r2SCAN+U gives BaCr3(BO3)4 [R32] a states at the Fermi level per eV per atom of its element (Ba 5d) of 0.067, a states at the Fermi level per eV per atom of its element (Cr 3d) of 1.23, a states at the Fermi level per eV per atom of its element (B 2p) of 0.018 and a states at the Fermi level per eV per atom of its element (O 2p) of 0.33.